Calculated properties

Calculations on the reaction MoCl4* → MoCl3* + Cl* (further dissociation; following MoCl5 → MoCl4* + Cl*; the grafted Mo is bonded to four Al of the surface) on bare Al(111) (1.10 nm² cell) with r²SCAN+rVV10 (remark: not checked against measurements; a higher saddle may lie on the way; other bonds change too; the saddle covers only part of the step; the saddle may be that of another motion) yield a reaction barrier of 0.82 eV and a reverse reaction barrier of 0.07 eV.
Calculations on the electron-attachment-induced fragmentation of vapor-phase SiHCl2I into SiHCl2⁻ and neutral I with PBE0-D3(BJ)//ωB97X-D3(BJ) (remark: not checked against measurements) yield an Eth (thermochemical, 0 K) of 0.89 eV.
With transition-state theory on r²SCAN+rVV10, we obtain for the reaction O-H* + Hf(MeCp)2Me(OMe) → O-Hf(MeCp)2(OMe)* + CH4 (Hf(MeCp)2Me(OMe) = methoxo(methyl)bis(methylcyclopentadienyl)hafnium) at a full inhibitor layer of acetic acid (bound by AcOH + OH* → C2H3O2* + H2O; 3.4 per nm²) on a-SiO2 (4.1 OH/nm²) (surface cell area 1.45 nm², p = 10 Pa) (remark: not checked against measurements; one patch of a glass that a learned potential made; the slab has a lower form; with estimated vibrations) an Arrhenius activation energy of the surface reaction starting from the adsorbed state at 250 °C of 1.61 eV, a log10 of the pre-exponential factor for the reaction from the adsorbed state in s⁻¹ at 250 °C of 11.5, a lg(k/s⁻¹) for the reaction starting from the adsorbed state, 250 °C of -4.0 and a log10 of the reaction probability per surface collision at 250 °C of -15.5.
With r²SCAN+rVV10, we obtain for wurtzite-type AlN with lutetium substituted on 33.3% of the cation sites (fully relaxed, one Al32Lu16N48 SQS, uniform switching through the layered hexagonal (P6_3/mmc) structure) an average anion displacement during polarization switching, measured against the cations of 1.100 Å and an effective anion charge averaged over the switching path of -3.01 e.
Calculations on Ba3Ga2Al3 (space group No. 194) (relaxed using the r2SCAN functional) with r²SCAN + Boltzmann transport with a constant relaxation time (remark: this method missed its lab check on Hall coefficients for a constant mean free path; a component's sign depends on the scattering that is assumed) yield a weak-field ordinary Hall coefficient at 295 K with the magnetic field along the a axis of 5.87 ×10⁻¹⁰ m³/C, a 295 K low-field ordinary Hall coefficient (B along c, electrons negative, holes positive) of -6.69 ×10⁻¹⁰ m³/C and an ordinary Hall coefficient R0 in the weak-field limit at 295 K, averaged over directions (negative for electron-like carriers) of 1.69 ×10⁻¹⁰ m³/C.
Calculations on intact adsorbed OH on clean (100) surface of TiN (adsorption density 0.86 nm⁻²) with r²SCAN on r²SCAN+rVV10 geometries yield an electron work function (EWF) with adsorbate of 2.96 eV.
Calculations on a substitutional Si impurity at the P site (SiP) in zinc-blende BP (1E20 defects/cc, defect charge -1, free-carrier scattering off) with HSE06 (partly with r²SCAN force constants) + T-matrix and Boltzmann transport (remark: the same calculation in r2SCAN missed its lab check on dopants that give free carriers; the change in the bonds probably reaches beyond the atoms calculated) yield a κL (300 K, boundary MFP 20 nm) of 34.6 W/m·K, a κL (300 K, boundary MFP 100 nm) of 107 W/m·K and a κL (300 K, boundary MFP 1000 nm) of 280 W/m·K.
With r²SCAN with HSE06 band edges, we obtain for a substitutional Sn impurity at the P site (SnP) in B3 AlP (at the chemical-potential limit giving the lowest formation energy, Δμ(Sn) = 0 eV, Δμ(P) = -1.49 eV (elemental references)) (remark: the defect may not keep this charge in a larger cell; an unsure finite-size correction; not checked against measurements) a charge-state +3 formation energy (EF at the VB maximum) of 1.42 eV.
Calculations on gaseous WH5 with PBE0-D3(BJ) yield a shortest W-H distance, centre to ligand of 1.663 Å, a maximum centre–ligand W–H bond distance of 1.717 Å, a partial charge on the central W from IAO population analysis of 0.77 e and a Bader partial charge on the W centre of 1.65 e.
With HSE06 on r²SCAN geometries, we obtain for an O atom (bonded to 1 In, 1 Ga and 1 Zn; 2.80 Å from the defect) at interstitial H (charge -1; as a hydroxyl; nearest metals Zn at 2.5 Å, Zn at 2.5 Å, Zn at 3.2 Å, Ga at 3.6 Å and In at 3.6 Å) in underdense amorphous InGaZnO4 of density 4.75 g/cm³ (remark: such values missed their lab check; a learned potential made the glass; metals trap two of the electrons, and in HSE06 such forms are almost never as stable as charge +1) a NQCC C_Q for ¹⁷O of 3.88 MHz.
With PBE0-D3(BJ)//ωB97X-D3(BJ), we obtain for the removal of NH3 from gaseous W(CO)4(NH3) to leave W(CO)4 (remark: not checked against measurements) a BDE(0 K) of 1.54 eV.
Calculations on interstitial Y in diamond cubic Si (space group Fd-3m) (charge +1, spin 1, about C3v symmetry, nucleus: Si with 4 Si at 2.31 to 2.35 Å, 4.87 Å from the atom with the most spin, mean of 3 alike) with PBEsol on HSE06 geometries (remark: the ground state is unsure; the isotropic part lacks core polarization) yield an isotropic HFCC of ²⁹Si of -7.28 MHz and an anisotropic HF interaction constant b for ²⁹Si (defined by A∥ = a + 2b) of 0.04 MHz.